First-principles data

With DFT (r2SCAN), we obtain for zincblende Si₀.₅Ge₀.₅ a bulk modulus K of 86 GPa.